At the SevenNet-0 (machine-learned potential) level, MoWRh4 (space group P-1) shows a formation energy of -0.3 eV/atom.
According to WC, monoclinic Mg3SrBa2O6 (space group C2, No. 5) has an energy of mixing from BaMgO2 and SrMgO2 in the P3121 structure of 3.551 meV/atom.
At the HISS level, Te substituting for Se (next to 2 Cu and 2 Ge) in orthorhombic Cu2GeSe3 (space group Imm2) (1 in 15) shows a density of states within about 0.4 eV of the Fermi level of 0.021 states/eV per atom.
According to optB86b-vdW, cubic ZrN (remark: doubtful: it includes the strain energy of another functional's geometry) has a formation energy of -2.0 eV/atom. Experimentally, ZrN (Fm-3m) has a formation enthalpy of -365.5 kJ/mol (B1).
At the r²SCAN+rVV10 level, trigonal Nb6CN2 (space group P312, No. 149) shows a density of states within about 0.4 eV of the Fermi level of 0.340 states/eV per atom.
According to r2SCAN, the neutral point defect C_i in monoclinic AgBa4Ge (space group C2/c, No. 15) (24-atom cell, from the pure elements) (remark: doubtful: it includes the strain energy of another functional's geometry) has a formation energy of 1.2 eV.
At the N12-SX level, a (001) thin film of ScAs (about 14 Å thick, with Y for the outermost Sc) (remark: doubtful) shows a work function of 3.7 eV.
At the PBEsol level, Na10Pd5S9O (space group Cm) (close pair) (remark: doubtful: the reference from which the result counts may be unsound) shows an interaction energy of the pair (negative for attraction) of -0.311 eV.